{"formula": "Zr2NbSb", "sg": "Ama2, orthorhombic", "xc": "PET-OMAD-S (machine-learned potential)", "frequency of the lowest Γ-point optical mode (negative values denote imaginary frequencies) [cm-1]": 88.94}
{"formula": "Sc3Zn", "sg": "Pm-3m, cubic", "xc": "r2SCAN", "frequency of the lowest Γ-point optical mode (negative values denote imaginary frequencies) [cm-1]": 132.2}
{"formula": "ReCoIn", "sg": "I4mm", "xc": "r2SCAN", "frequency of the lowest Γ-point optical mode (negative values denote imaginary frequencies) [cm-1]": 100.7}
{"formula": "ordered CdS0.25Se0.5Te0.25", "sg": "I-42m, tetragonal", "xc": "AM05", "frequency of the lowest Γ-point optical mode (negative values denote imaginary frequencies) [cm-1]": 36.14}
{"formula": "Y2Ir6Al", "sg": "C2/m", "xc": "MACE-MPA-0 (machine-learned potential)", "frequency of the lowest Γ-point optical mode (negative values denote imaginary frequencies) [cm-1]": 71.89}
{"formula": "Ti4Ru3", "sg": "R-3", "xc": "PBEsol", "frequency of the lowest Γ-point optical mode (negative values denote imaginary frequencies) [cm-1]": 164.4}
{"formula": "Ag2SnTiTe4", "sg": "Fmm2, orthorhombic", "xc": "PET-OMat-S (machine-learned potential)", "frequency of the lowest Γ-point optical mode (negative values denote imaginary frequencies) [cm-1]": 27.01}
{"formula": "MeCN", "sg": "P21/c, monoclinic", "xc": "HSE06+D3(BJ)", "frequency of the lowest Γ-point optical mode (negative values denote imaginary frequencies) [cm-1]": 65.25}
{"formula": "AlAu7", "sg": "P2/m, monoclinic", "xc": "EAM (force field)", "frequency of the lowest Γ-point optical mode (negative values denote imaginary frequencies) [cm-1]": 53.03}
{"formula": "ordered W0.5Mo2.5Al", "sg": "P-4m2, tetragonal", "xc": "EAM (force field)", "frequency of the lowest Γ-point optical mode (negative values denote imaginary frequencies) [cm-1]": 142.0}
{"formula": "MgZrIn", "sg": "P4/nmm", "xc": "HSE06", "frequency of the lowest Γ-point optical mode (negative values denote imaginary frequencies) [cm-1]": 50.60}
{"formula": "CaBi2S4", "sg": "I422, tetragonal", "xc": "MACE-MPA-0 (machine-learned potential)", "frequency of the lowest Γ-point optical mode (negative values denote imaginary frequencies) [cm-1]": -42.33}